{"formula": "TiN (100), bare", "case": "reaction [C4H9O3P]H* + MoF6 → [C4H9O3P]MoF5* + HF at a full inhibitor layer of butylphosphonic acid (bound by BuPO3H2 → PC4H10O3* + ½ H2; 5.6 per nm²), 10 Pa gas pressure, 1.78 nm² cell", "xc": "transition-state theory on optB88-vdW//r2SCAN+rVV10", "remark": "not checked against measurements; from a constrained structure, not a true saddle; its electronic state is in doubt; with estimated vibrations", "log10 of the reactive uptake coefficient at 400 °C": -29.6}
{"formula": "clean AlAs(110)", "case": "band of the skeletal bend at C bonded to As and three C (mixed with the C-C stretch of CH3 bonded to C; rock of CH3 bonded to C; the highest in wavenumber of 3 such; 2 modes per cell) at the reacting site after the step AsH2C(CH3)3(g) → AsHC(CH3)3* + H* (at two bonded surface atoms (bare Al and bare As)), 1.4 nm² per periodic cell", "xc": "PBEsol", "remark": "the product may have lower forms", "intensity-weighted ⟨ν̃_harm⟩ [1/cm]": 1200}
{"formula": "In-Ga-Zn oxide (amorphous, 1:3:6 metal atomic ratio)", "case": "O atom (bonded to 2 In and 2 Zn; 2.82 Å from the defect) at interstitial H (charge +1; as a hydroxyl; nearest metals Zn at 2.4 Å, Zn at 2.5 Å, Zn at 2.6 Å, Zn at 2.8 Å and Zn at 2.9 Å)", "xc": "r²SCAN", "remark": "not checked against measurements; a learned potential made the glass; includes a lasting rearrangement of the glass; without the cell's charged background, about 0.2 eV higher per unit of positive charge; with the core hole its sign may differ", "O 1s binding energy shift without final-state effects, relative to the O average in the defect-free film [eV]": -0.19, "O 1s BE shift (initial state only, same atom, defective minus pristine) [eV]": -0.01}
{"formula": "amorphous SiO2 structure of typical density obtained via bond-switching moves", "case": "one N2 molecule, diffusion bottleneck of a single cell, in an Si7O7 ring, centered 2.38 Å from the closest atom of the guest-free glass, closest contact d(N–O) = 2.55 Å", "xc": "r2SCAN+rVV10", "remark": "the glass is a bond-switching model", "diffusion jump length λ [Å]": 6.5, "maximum net host-atom displacement Δr_max for the jump [Å]": 0.2, "single-hop migration barrier from the shallower site (coarser settings) [eV]": 0.55, "hopping barrier for that one jump from its deeper minimum, using coarser settings [eV]": 0.84}
{"formula": "wurtzite Ga0.75Sc0.25N with 12.5% B on the cation sublattice", "case": "no applied stress, one SQS realization with cell contents Ga30Sc12B6N48", "xc": "r²SCAN", "remark": "not checked against measurements", "a [Å]": 3.239, "c lattice parameter [Å]": 5.030}
{"formula": "gas-phase dissociation GeMeBr3 → GeMeBr2 + Br", "xc": "CCSD(T)//ωB97X-D3(BJ)", "remark": "not checked against measurements", "bond dissociation energy D_0 [eV]": 3.37}
{"formula": "O at the asymmetric 33.6° grain boundary (-2 -13 5)/(-3 -3 2) (Σ33) in bcc Mo", "case": "putative ground state, 1.43 solutes/nm²", "xc": "LAK + Landauer transport", "remark": "the same calculation in r2SCAN missed its lab check on pure metals' clean boundaries", "solute-induced increase in specific grain boundary resistance [fΩ m²]": 0.104, "specific resistance [fΩ m²]": 0.990, "average reflection probability R for electrons incident from the (-2 -13 5) grain [%]": 54.0, "average reflection probability R for electrons incident from the (-3 -3 2) grain [%]": 53.5, "conductance per area from the Landauer formula [×10¹⁵ S/m²]": 0.5426}
{"formula": "a free-standing (011) film of 8 cation layers cut from polar orthorhombic (Pca21) ZrO2", "case": "polar axis c, 1×2 cell, with 1 × (OH⁻ added on the positive face and H⁺ added on the negative face) per 76 Å² cell", "xc": "r2SCAN+rVV10", "remark": "not checked against measurements", "mean bond distance of OH with 1 neighboring cation at the surface with positive polarization charge [Å]": 1.95, "⟨q_Bader⟩ for OH coordinated by 1 cation on the positive polar face [e]": -0.64}
{"formula": "low-density amorphous InGaZnO4 (5.53 g/cm³)", "case": "Ga atom (bonded to 4 O at 1.81 to 1.86 Å), defect-free, melt-quenched sample 7", "xc": "HSE06 on r2SCAN geometries", "remark": "such values missed their lab check; a learned potential made the glass", "C_Q(⁷¹Ga) [MHz]": 12.5}
{"formula": "the gas-phase dissociation AsBr2⁺ → AsBr + Br⁺", "xc": "ωB97M-V//ωB97X-D3(BJ)", "remark": "not checked against measurements", "energy of dissociation at 0 K [eV]": 5.82}
{"formula": "reaction Sc(C2H5)Cp2* + H* → ScCp2* + C2H6* on Al/Sc-terminated Al3Sc(111)", "xc": "r2SCAN+rVV10//rev-vdW-DF2", "remark": "the same calculation in rev-vdW-DF2 missed its lab check", "E_act vs. separately adsorbed reactants [eV]": 1.09}
{"formula": "Si–H hydrolysis step for SiH(SiH3)2-H in water, facilitated by NH3 (silicon cluster model)", "case": "explicit solvation by 3 further H2O, 1 mol dm⁻³ etchant, by an associative mechanism", "xc": "ωB97M-V/SMD//B3LYP-D4", "remark": "this method missed its lab check", "Δ‡G at 25 °C (greatest increase from the reactants or any preceding local minimum) [kJ mol⁻¹]": 94.4, "log10 of the per-bond transition state theory rate in s⁻¹ at 25 °C in 1 M etchant": -3.7, "decimal logarithm of the second-order Eyring rate coefficient per bond in dm³ mol⁻¹ s⁻¹ at 25 °C and infinite dilution": -3.7}
{"formula": "bare Si(100) slab with p(2×2) dimer buckling", "case": "C atom (bonded to 3 H and C; one of 2 alike) of intact adsorbed AlMe2(OiPr), adsorbed at an areal density of 0.85/nm²", "xc": "r2SCAN ΔSCF on r2SCAN+rVV10 geometries", "remark": "not checked against measurements; at best metastable, as a reacted form is lower", "C 1s BE shift from gas-phase Al(CH3)2(OiPr) (reference atom: C bonded to 3 H and C) [eV]": -0.51, "initial-state part of the C 1s shift (relative to C bonded to 3 H and C in gaseous AlMe2(OiPr)) [eV]": 1.17, "final-state (screening) part of the C 1s shift (relative to C bonded to 3 H and C in gaseous AlMe2(OiPr)) [eV]": -1.68}
{"formula": "V_O near the a-SiO2/a-InGaZnO4 interface, model 2", "case": "3.4 Å into the amorphous InGaZnO4 from interface 2, total charge +2, reaction: H in the O vacancy + H on a nearby anion → the vacancy + H2", "xc": "HISS", "remark": "one path at one site in one model; more than one step, with one saddle converged; not checked against measurements", "forward reaction barrier [eV]": 1.83}
{"formula": "hafnium zirconate", "sg": "P-1", "case": "Pb substitutional on Hf (PbHf), ordered structure, atoms exchanged with the bulk elements", "xc": "rev-vdW-DF2 with HSE06 band edges", "remark": "not checked against measurements", "midgap formation energy [eV]": 8.64, "stable charge state q at midgap E_F [e]": 0.00}
{"formula": "In-Ga-Zn oxide (amorphous, 4:2:3 metal atomic ratio)", "case": "O atom (bonded to 2 In and 1 Ga at 1.87 to 2.22 Å), defect-free, melt-quenched sample 1", "xc": "LAK on r2SCAN geometries", "remark": "such values missed their lab check; a learned potential made the glass", "C_Q(¹⁷O) [MHz]": 2.05}
{"formula": "Al", "sg": "Fm-3m", "case": "free-standing 0.46 nm diameter [110] nanowire, 3 atoms per repeat, 300 K, current along the wire", "xc": "PBEsol on rescaled r2SCAN geometries", "remark": "not checked against measurements", "ballistic conductance [G₀]": 4.98, "Sharvin conductance per unit area [×10¹⁵ S/m²]": 2.26, "bulk-normalized ballistic conductance per area": 1.55, "fraction of bulk conductivity at the same constant scattering time": 0.931}
{"formula": "lone rhenium atom on a free-standing one-layer 1H-MoS2 membrane with a top-side S vacancy dimer", "case": "binding site reached from above, in-plane periodic sheet, 79 atoms per cell excluding the adatom", "xc": "HSE06+rVV10 on r2SCAN+rVV10 geometries", "highest occupied molecular orbital (HOMO) energy with respect to the vacuum on the atom's side of the sheet [eV]": -5.69, "ε_LUMO relative to E_vac on the atom's side [eV]": -4.58}
{"formula": "iridium", "sg": "Fm-3m", "case": "interstitial Cl atom (Cl_i)", "xc": "r²SCAN", "remark": "not checked against measurements; may not be converged with the cell's size", "defect formation energy relative to the lowest-energy Cl site [eV]": 3.75}
{"formula": "amorphous In-Ga oxide (In:Ga = 1:5)", "case": "O atom (bonded to 2 In and 1 Ga; 3.59 Å from the defect) at interstitial H (charge -1; as a hydroxyl; nearest metals Ga at 2.5 Å, Ga at 2.5 Å, Ga at 2.7 Å, Ga at 3.0 Å and Ga at 3.1 Å)", "xc": "HSE06 on r2SCAN geometries", "remark": "such values missed their lab check; a learned potential made the glass; metals trap two of the electrons, and in HSE06 such forms are almost never as stable as charge +1; includes a lasting rearrangement of the glass", "C_Q(¹⁷O) [MHz]": 4.96}
{"formula": "gaseous AlMe2(OPh)⁺", "case": "doublet, cation of: dimethyl(phenoxo)aluminium", "xc": "ωB97X-D3(BJ)", "zero-point energy E_ZP [eV]": 4.534}
{"formula": "Pbcn-phase HfO2 with Ce substituting 6.25% of the cations", "case": "lattice-matched to the polar phase's (001) plane under -2% biaxial strain, own minimum-energy orientation, cation disorder from a single Hf30Ce2O64 SQS", "xc": "r2SCAN+rVV10", "unit-cell volume per cation site [Å³]": 36.40, "average in-plane stress (positive = tensile, negative = compressive) [GPa]": -2.8}
{"formula": "initially bare anatase TiO2(101), after replacing 5.2 O per nm² by S", "case": "1.16 nm² cell", "xc": "HSE06//r2SCAN+rVV10", "ΔV_vac relative to the unmodified surface, referenced to the bulk-like potential in the slab interior [eV]": 0.80}
{"formula": "Sn_4 on clean GaN(10-10)", "case": "most stable structure located, not reacted with the substrate", "xc": "r2SCAN+rVV10", "remark": "this method missed its lab check", "energy gain per atom on clustering of isolated adatoms (positive if clustering is favorable) [eV]": 0.73, "E_(N−1) + E_1 − E_N (adsorbed clusters and isolated adatom) [eV]": 1.24, "energy released per atom on forming the adsorbed cluster from free gas-phase atoms (positive if exothermic) [eV]": 3.57, "reaction energy for dissociation into adsorbed fragments of 2 and 2 atoms [eV]": 1.55}
{"formula": "5-atom Zn cluster on the bare α-Al2O3(0001) surface", "case": "most stable structure located, not reacted with the substrate", "xc": "PBEsol", "remark": "the same calculation in r2SCAN+rVV10 missed its lab check; the flat form isn't level", "energy gain per atom on clustering of isolated adatoms (positive if clustering is favorable) [eV]": 0.56, "E_(N−1) + E_1 − E_N (adsorbed clusters and isolated adatom) [eV]": 0.98, "E_f/atom, referenced to the bulk metal [eV]": 0.73, "energy released per atom on forming the adsorbed cluster from free gas-phase atoms (positive if exothermic) [eV]": 0.85, "reaction energy for dissociation into adsorbed fragments of 3 and 2 atoms [eV]": 1.39}
{"formula": "the gas-phase dissociation GaMe2(CH2tBu)⁺ → GaMe2⁺ + CH2tBu", "xc": "ωB97M-V//ωB97X-D3(BJ)", "remark": "not checked against measurements", "energy of dissociation at 0 K [eV]": 0.99}
{"formula": "formation of SiBr3* and CH3* from SiBr3CH3* on (021)-oriented C49-TiSi2 with silicon termination (axis convention a < c < b)", "xc": "harmonic transition-state theory on RPBE//rev-vdW-DF2", "log10 k_b (s⁻¹ per site, unit coverages) at 300 °C": -4.0, "reactive sticking coefficient at 300 °C (log10)": -21.4}
{"formula": "ruthenium metal", "sg": "P63/mmc", "case": "freestanding 1.07-nm-thick (0001)-oriented thin film, 5-atomic-layer film with current flowing along [11-20] at 300 K", "xc": "PBEsol on rescaled r2SCAN geometries", "remark": "not checked against measurements", "Sharvin conductance per unit width with E_F shifted by -0.2 eV [G₀/nm]": 22.3, "Sharvin conductance per unit width with E_F shifted by -0.1 eV [G₀/nm]": 23.7, "Sharvin conductance per unit width with E_F shifted by +0.1 eV [G₀/nm]": 25.6, "Sharvin conductance per unit width with E_F shifted by +0.2 eV [G₀/nm]": 25.3}
{"formula": "fluorinated (110) face of rutile-phase SnO2 carrying 4.7 terminal and 4.7 bridging fluorine atoms per square nanometer, after exchange of 0.8 oxygen atoms per square nanometer for 2 F apiece", "case": "1.29 nm² slab cell", "xc": "r2SCAN+rVV10", "remark": "a rebuilt layer, which a real surface needn't reach; sensitive to the slab's thickness", "valence band maximum of the slab's upper half relative to vacuum [eV]": -9.35, "vacuum-referenced CBM projected on the upper half of the slab [eV]": -7.51}
{"formula": "Si substituting for Mo at the coincidence interface of tetragonal MoSi2(110) with Si-terminated 3C-SiC(111)", "case": "antisite on an Mo site, 1.4 Å from the interface, 0.71 nm²/antisite, 4:9 matched surface cells, rotated 0.1°, SiC strained by -2%/-2.3%", "xc": "r²SCAN", "remark": "not checked against measurements; an idealized interface, with no sites tried inside the SiC", "segregation energy relative to a substitutional site in bulk MoSi2 (negative = favorable segregation) [eV]": -2.56}
{"formula": "bare Cu(111)", "case": "reaction C6H6N* + H2 → aniline + H* at a full inhibitor layer of aniline (bound by aniline → C6H6N* + ½ H2; 5.4 per nm²), 1.48 nm² cell, gas at 10 Pa", "xc": "transition-state theory on r2SCAN+rVV10", "remark": "this method missed its lab check on layers' densities and losses; a higher saddle may lie on the way; the loss may only thin the layer", "log10 of the net rate per site in s⁻¹ at 150 °C, for this reaction in the absence of competing ones": -4.6, "log10 of the net rate per site in s⁻¹ at 250 °C, for this reaction in the absence of competing ones": -3.2, "log10 of the net rate per site in s⁻¹ at 350 °C, for this reaction in the absence of competing ones": -2.3, "log10 of the net rate per site in s⁻¹ at 450 °C, for this reaction in the absence of competing ones": -1.6}
{"formula": "H_i defect in amorphous In-Ga-Zn oxide, cation ratio In:Ga:Zn = 1:3:2", "case": "168-atom supercell, sample 4", "xc": "r2SCAN + transition-state theory", "remark": "a learned potential made the glass; the activation energy is too high, to judge by measurements", "log10 D (cm²/s) at 100 °C, q = +1": -18.3, "log10 D (cm²/s) at 200 °C, q = +1": -14.7, "log10 D (cm²/s) at 300 °C, q = +1": -12.4, "log10 D (cm²/s) at 400 °C, q = +1": -10.8}